Simulation summary

Task: estimate the MS-PBEl result for monoclinic SrAu2Sn2(010) (No. 11) (film 9.2 angstroms in thickness) (remark: doubtful: it includes the strain energy of another functional's geometry).
Answer: γ_surf 0.65 J/m^2

Task: estimate the PBEsol result for the (11-20) surface of CdHgS2 (P3m1) (6.2 Å film).
Answer: ionization potential (IP) 5.92 eV

Q: What does PBEsol give for an In_Ag center in cubic DyAgCu4 (No. 216) (1/4 substitution)?
A: The spin polarisation near the Fermi level is -61.97 %, the net magnetic moment of the simulation cell (spin only) is 19.54 μB and the largest on-site spin moment is 4.755 μB.

Q: What does HSE12s+SOC give for a neutral Va_Be center (10-fold site) in rhombohedral Be17Hf2 (No. 166) (supercell size: 38 atoms)?
A: The density of electronic states g(E) within roughly 0.4 eV on either side of the Fermi level is 0.155 states/eV per atom.

Q: What does r2SCAN give for a neutral Va_Y center in cubic MgY3N (No. 221) (supercell size: 40 atoms)?
A: The mean outward relaxation of the nearest neighbours around the defect is 0.149 Å and the largest host-atom relaxation distance is 0.149 Å.

Task: estimate the PBEsol result for a Pt_Ir center (site 1 of 2) in hexagonal BaIr (No. 194) (1/16 substitution).
Answer: density of electronic states g(E) within roughly 0.4 eV on either side of the Fermi level 1.126 states/eV per atom

Task: estimate the PBEsol+D3 result for the (110) surface of Mg2SSe (I-42d) (8.2 Å film).
Answer: EA 3.16 eV

Q: What does r2SCAN give for orthorhombic InScN2(010) (No. 26) (film 18.3 angstroms in thickness)?
A: The γ_surf is 1.44 J/m^2.

Task: estimate the HSE06 result for tetragonal TaSe4(110) (No. 124) (film 16.7 angstroms in thickness).
Answer: density of electronic states g(E) within roughly 0.2 eV on either side of the Fermi level 0.218 states/eV per atom

Q: What does PBEsol give for monoclinic Ba2Sn3O8(110) (No. 12) (film 5.7 angstroms in thickness)?
A: The EA is 2.90 eV.

Task: estimate the PBEsol result for tetragonal LaPtPdGa2(100) (No. 129) (film 6.5 angstroms in thickness).
Answer: density of electronic states g(E) within roughly 0.2 eV on either side of the Fermi level 0.627 states/eV per atom

Task: estimate the r2SCAN result for tetragonal MoRu4Al3 (No. 123).
Answer: a 4.253 Å and lattice parameter c 6.033 Å